DFT results

DFT-HSE06 predicts that the Hf vacancy (V_{Hf}) in zircon-type HfO4Si (remark: v_Hf(-4) may not be converged) has a metastable (3-/4-) charge transition level above the VBM of 1.95 eV and a metastable (3-/4-) charge transition level below the CBM of 5.29 eV.